Simulation summary

[HSE06] Ca3GeN3 (space group R-3): CBM effective mass = 0.80 m₀